At the rev-vdW-DF2//r²SCAN+rVV10 level, the reaction O-ZrCl3* + H2O → O-ZrCl2(OH)* + HCl (co-reactant's ligand exchange; following O-H* + ZrCl4 → O-ZrCl3* + HCl; the grafted Zr is bonded to two O and one OH of the surface) on hydroxylated monoclinic HfO2(-111), with 2.3 terminal OH and 2.3 bridging OH per nm² (1.31 nm² cell) (remark: not checked against measurements) shows a ΔE_ads of the pre-reaction complex (negative when bound) of -1.33 eV, a reaction energy from separated reactants to separated products of 0.33 eV, an overall reaction energy at the most favourable site found (isolated reactants → isolated products) of 0.01 eV, an energy of reaction with all products still adsorbed, relative to the isolated reactants of -0.18 eV and a desorption energy of the gaseous byproduct of 0.51 eV.
At the DD-r²SCAN level, an interstitial H atom paired with N incorporated on the O sublattice (Hᵢ–N_O) in quartz (SiO₂) (P3₂21) (overall spin moment 1 μB when the defect charge is -1, 0 μB when it is -2, metastable arrangement when it is -2) (remark: one charge is never the lowest (negative U); the pair isn't bound at some charges) shows a (1−/2−) double acceptor level above the valence band of 8.04 eV and a (1−/2−) double acceptor level below the conduction band of 2.54 eV.